With LDA, we obtain for Mo3SnTe8 in Pmm2 (+6.75% shear strain between [100] and [001]) a density of states N(E) averaged over approximately E_F ± 0.4 eV of 0.392 states/eV per atom, an E_strain of 14.23 meV atom⁻¹ and a shear stress of 2.595 GPa.